Calculated properties

monoclinic MgGaAlS3Se (Cc) by r2SCAN meta-GGA => enthalpy of formation -1.15 eV atom⁻¹
cubic gadolinium aluminum garnet (Gd3Al5O12) (Ia-3d) by HSE06 hybrid DFT => net magnetic moment μ 1.05 Bohr magnetons per atom
trigonal Pt3CuAl2 (P3m1), on the lattice of Ni3CuAl2 by r2SCAN meta-GGA => K0 469 GPa
orthorhombic Zr3GeN (Cmcm) by r²SCAN+D3(BJ) => V/N 16.7 Å3/atom